Simulation summary

Compound	Space group	Method	Result
V4NiRu5	P4/mmm	DFT (r2SCAN)	average QTAIM atomic volume of V 9.1 Å^3; average QTAIM atomic volume of Ni 10.6 Å^3; average QTAIM atomic volume of Ru 16.8 Å^3
LuCuAl	P-62m	DFT (r2SCAN)	average QTAIM atomic volume of Lu 15.3 Å^3; average QTAIM atomic volume of Cu 23.2 Å^3; average QTAIM atomic volume of Al 15.0 Å^3
cubic RhKRb2H6	Fm-3m	DFT (r2SCAN)	average QTAIM atomic volume of Rb 27.3 Å^3; average QTAIM atomic volume of K 21.1 Å^3; average QTAIM atomic volume of Rh 18.5 Å^3; average QTAIM atomic volume of H 10.3 Å^3
CaInMoF6	P-31c	r²SCAN+U	average QTAIM atomic volume of Ca 12.2 Å^3; average QTAIM atomic volume of In 30.6 Å^3; average QTAIM atomic volume of Mo 13.3 Å^3; average QTAIM atomic volume of F 17.5 Å^3
FeRh<sub>2</sub>Ir<sub>2</sub>	Immm	DFT (r2SCAN)	average QTAIM atomic volume of Fe 9.5 Å^3; average QTAIM atomic volume of Rh 13.5 Å^3; average QTAIM atomic volume of Ir 15.9 Å^3
FeV3S6	P6322	DFT (r2SCAN)	average QTAIM atomic volume of Fe 10.3 Å^3; average QTAIM atomic volume of V 9.2 Å^3; average QTAIM atomic volume of S 20.7 Å^3
NaPm(SeO4)2	I-4m2	DFT (r2SCAN)	average QTAIM atomic volume of Na 8.0 Å^3; average QTAIM atomic volume of Pm 15.5 Å^3; average QTAIM atomic volume of Se 8.0 Å^3; average QTAIM atomic volume of O 15.9 Å^3
Cu<sub>2</sub>Au<sub>2</sub>Sn	P4/mbm	DFT (r2SCAN)	average QTAIM atomic volume of Cu 11.4 Å^3; average QTAIM atomic volume of Au 20.1 Å^3; average QTAIM atomic volume of Sn 19.0 Å^3
Sc<sub>3</sub>Cu<sub>2</sub>Zn<sub>9</sub>	Immm	DFT (r2SCAN)	average QTAIM atomic volume of Sc 11.8 Å^3; average QTAIM atomic volume of Cu 14.9 Å^3; average QTAIM atomic volume of Zn 17.0 Å^3
TaV<sub>3</sub>C	Pnma	DFT (r2SCAN)	average QTAIM atomic volume of Ta 16.9 Å^3; average QTAIM atomic volume of V 11.0 Å^3; average QTAIM atomic volume of C 10.8 Å^3
Tl<sub>2</sub>SrNpS<sub>4</sub>	P2/m	r²SCAN+rVV10	average QTAIM atomic volume of Tl 30.9 Å^3; average QTAIM atomic volume of Sr 18.4 Å^3; average QTAIM atomic volume of Np 19.6 Å^3; average QTAIM atomic volume of S 30.1 Å^3
antimony arsenide	R-3m	r²SCAN+rVV10	average QTAIM atomic volume of Sb 27.5 Å^3; average QTAIM atomic volume of As 24.8 Å^3
Li<sub>4</sub>CaAs<sub>2</sub>	R-3m	DFT (r2SCAN)	average QTAIM atomic volume of Li 3.8 Å^3; average QTAIM atomic volume of Ca 14.8 Å^3; average QTAIM atomic volume of As 47.8 Å^3
Y4Ir3Ge	Pmm2	DFT (r2SCAN)	average QTAIM atomic volume of Y 15.5 Å^3; average QTAIM atomic volume of Ir 29.2 Å^3; average QTAIM atomic volume of Ge 25.3 Å^3
CrB-type nickel monoboride	-	DFT (r2SCAN)	average QTAIM atomic volume of Ni 8.9 Å^3; average QTAIM atomic volume of B 6.9 Å^3
RaCrN<sub>3</sub>	P2<sub>1</sub>/m	DFT (r2SCAN)	average QTAIM atomic volume of Ra 27.5 Å^3; average QTAIM atomic volume of Cr 9.2 Å^3; average QTAIM atomic volume of N 14.1 Å^3